Computed values

Within LDA, a Mn substitutional on Mg (7-fold site) in Mg4PdZn2 (space group R-3m) (sublattice concentration 1/16) is found to have a density of states within about 0.4 eV of the Fermi level of 0.386 states/eV per atom, a spin polarisation near the Fermi level of -13.41 %, a net spin moment of the cell of 3.839 μB and a largest spin moment on one atom of 3.571 μB.